Computed values

1. wurtzite GaN in P63mc, As on N's site next to a vacancy of Ga, charge -2, spin 1/2, about Cs symmetry, nucleus: Ga with 4 N at 1.87 to 2.00 Å, 3.93 Å from the atom with the most spin, mean of 2 alike: DD-PBE0 on HSE06 geometries CQ(⁶⁹Ga) -25.6 MHz, N↑ − N↓ in the atom's Voronoi cell 0.002 electrons